Formula	System	Method	Remark	Result
bare TiN(100) slab	tricarbonyl(trimethylenemethane)ruthenium adsorbed on a full inhibitor layer of isopropanol (bound by iPrOH → C3H7O* + ½ H2; 5.0 per nm²), 1.78 nm² cell, gas at 10 Pa	transition-state theory on optB88-vdW//r2SCAN+rVV10	not checked against measurements; with estimated vibrations	base-10 logarithm of the equilibrium fractional coverage of the intact adsorbate at 250 °C, without reactions -9.0
amorphous HfO2 with 6.7 OH per nm²	reaction O-H* + HfCl4 → O-HfCl3* + HCl at a full inhibitor layer of 1-hexyne (bound by BuCCH + OH* → C6H9* + H2O; 5.0 per nm²), less one molecule per cell,, 1.19 nm² cell	HSE06-D3(BJ)//r2SCAN+rVV10	not checked against measurements; from a constrained structure, not a true saddle; one patch of a glass that a learned potential made; the true top may be higher	TS energy relative to separated reactants -0.50 eV; activation barrier from the adsorbed state 0.20 eV; ETS(inhibited) − ETS(uninhibited), each at its best site 1.27 eV